DFT results

We ran SevenNet-0 (machine-learned potential) on NaSbS₂ (P4/mmm) and found that its formation energy per atom is -0.6 eV/atom. We ran DFT (PBEsol) on BaFI (P4/nmm) (cell parameters taken from BaFBr) (remark: without LO-TO splitting) and found that its ω_max(Γ) is 277 cm^-1.